DFT results

Q: What does DFT-PBEsol give for KSrRh4B4 (space group P4/mmm)?
A: The formation energy per atom is -0.38 eV atom⁻¹.

Task: estimate the r2SCAN+rVV10 result for rhombohedral CsPb2ClF4 (space group R-3m).
Answer: formation energy per atom -2.44 eV atom⁻¹

Q: What does DFT-r2SCAN give for triclinic CsK2As6P5 (space group P1)?
A: The formation energy per atom is -0.34 eV atom⁻¹.

Q: What does DFT-r2SCAN give for tetragonal RbAg7S4 (space group P4/n)?
A: The formation energy per atom is -0.32 eV atom⁻¹.

Q: What does DFT-HSE06 give for orthorhombic PO2 (space group Fdd2)?
A: The formation energy per atom is -1.83 eV atom⁻¹.

Q: What does DFT-r2SCAN give for tetragonal YFe2B2 (space group I4/mmm)?
A: The formation energy per atom is -0.34 eV atom⁻¹.

Q: What does DFT-r2SCAN give for Y2Au2Sn (space group P42/mnm)?
A: The formation energy per atom is -0.92 eV atom⁻¹.

Task: estimate the DFT-r2SCAN result for rhombohedral BaSn(PO4)2 (space group R-3).
Answer: formation energy per atom -2.59 eV atom⁻¹

Task: estimate the DFT-r2SCAN result for orthorhombic Ru2P (space group Pnma) (treated as non-magnetic).
Answer: formation energy per atom -0.44 eV atom⁻¹

Task: estimate the r2SCAN+rVV10 result for monoclinic InSb2S4Cl (space group C2/m).
Answer: formation energy per atom -0.62 eV atom⁻¹

Q: What does DFT-r2SCAN give for orthorhombic PdTeS (space group Pca21)?
A: The formation energy per atom is -0.30 eV atom⁻¹.

Task: estimate the r2SCAN+rVV10 result for triclinic RaSnS2 (space group P-1).
Answer: formation energy per atom -1.45 eV atom⁻¹

Task: estimate the r2SCAN+rVV10 result for monoclinic Zn3P2F2 (space group P2).
Answer: formation energy per atom -1.22 eV atom⁻¹

Q: What does rev-vdW-DF2 give for α-TiNI (space group Pmmn)?
A: The formation energy per atom is -1.26 eV atom⁻¹.

Task: estimate the DFT-PBEsol result for Cs4HgC16 (space group P-3m1).
Answer: formation energy per atom -0.07 eV atom⁻¹

Task: estimate the DFT-r2SCAN result for monoclinic Cs3CuTiS4 (space group C2).
Answer: formation energy per atom -1.41 eV atom⁻¹

Task: estimate the DFT-r2SCAN result for hexagonal BaCdSn (space group P-62m).
Answer: formation energy per atom -0.57 eV atom⁻¹

Q: What does r2SCAN+rVV10 give for Bi13O20 (space group P23) (no spin)?
A: The formation energy per atom is -1.31 eV atom⁻¹.

Task: estimate the r2SCAN+D4 result for triclinic SbS2F7 (space group P1).
Answer: formation energy per atom -1.83 eV atom⁻¹

Task: estimate the DFT-r2SCAN result for monoclinic RbPb2Nb3O10 (space group Pc).
Answer: formation energy per atom -2.49 eV atom⁻¹

Task: estimate the DFT-r2SCAN result for rhombohedral Rh3InPbSe2 (space group R-3m).
Answer: formation energy per atom -0.45 eV atom⁻¹

Q: What does DFT-r2SCAN give for BaSn(BO3)2 (space group R-3)?
A: The formation energy per atom is -2.61 eV atom⁻¹.

Task: estimate the DFT-r2SCAN result for cubic Laves phase YbAl2.
Answer: formation energy per atom -0.49 eV atom⁻¹

Q: What does r2SCAN+rVV10 give for K2PtAt6 (space group I4/mmm)?
A: The formation energy per atom is -0.69 eV atom⁻¹.

Task: estimate the DFT-HSE06 result for CaCdS2 (space group R-3m).
Answer: formation energy per atom -1.47 eV atom⁻¹

Task: estimate the r2SCAN+rVV10 result for tetragonal Bi2O2S (space group I4/mmm).
Answer: formation energy per atom -1.11 eV atom⁻¹

Task: estimate the r2SCAN+rVV10 result for CsNiTaSe3 (space group Cmcm) (no spin).
Answer: formation energy per atom -0.93 eV atom⁻¹

Q: What does r2SCAN+D4 give for GeBr2 (space group P-3m1)?
A: The formation energy per atom is -0.55 eV atom⁻¹.

Task: estimate the r2SCAN+rVV10 result for rhombohedral InP3 (space group R-3m).
Answer: formation energy per atom -0.15 eV atom⁻¹

Task: estimate the r2SCAN+rVV10 result for orthorhombic Sr2Pr5Pt7 (space group Pnma).
Answer: formation energy per atom -1.07 eV atom⁻¹

Q: What does r2SCAN+rVV10 give for tetragonal Cu3NbSe2S2 (space group P-42m)?
A: The formation energy per atom is -0.64 eV atom⁻¹.

Q: What does DFT-r2SCAN give for MgPd2Sn (space group Fm-3m)?
A: The formation energy per atom is -0.67 eV atom⁻¹.